Sc7ZrB16 (P6/mmm) / r²SCAN / net magnetic moment μ: 0.00 Bohr magnetons per atom
V4Ni5 (#139) / r²SCAN / net magnetic moment μ: 0.00 Bohr magnetons per atom